Within r²SCAN ΔSCF on r²SCAN+rVV10 geometries, a P atom (in C4H10O3P; bonded to 3 O and C) of reacted BuPO3H2 (split into C4H10O3P (on Si) and H (on O)) on dried amorphous SiO2, with strained, exposed Si and 1.4 free OH per nm² (coverage 0.69 per nm²) (remark: not checked against measurements; one small patch, and a learned potential made the glass; the surface is metastable, as it has a lower form; other products may be lower) is found to have a core-level P 2p3/2 binding-energy shift (relative to P bonded to 3 O and C in gaseous BuPO3H2) of 0.40 eV, an initial-state part of the P 2p3/2 shift (relative to P bonded to 3 O and C in gaseous BuPO3H2) of 1.17 eV and a final-state (screening) part of the P 2p3/2 shift (relative to P bonded to 3 O and C in gaseous BuPO3H2) of -0.77 eV.